Calculations on gaseous Be(NH2)2 with PBE0-D3(BJ) yield a Be-N distance (centre to ligand) of 1.507 Å, an intrinsic atomic orbital charge on the central Be of 1.57 e and a Bader charge on the central Be of 1.71 e.